| Compound | Symmetry | Theory | Computed energy gap [eV] |
|---|---|---|---|
| Hf$_4$Fe$_4$Ir$_2$Rh$_2$AlIn$_3$ | Fmm2 | N12 | 0.00 |